DFT results

rhombohedral Cs$_4$BaCl$_6$ (R$\bar{3}$c, No. 167) | DFT-r2SCAN | G-modulus: 6 GPa | Young's modulus: 17 GPa
HfW7 (Im-3m) | DFT-r2SCAN | G-modulus: 130 GPa | Young's modulus: 340 GPa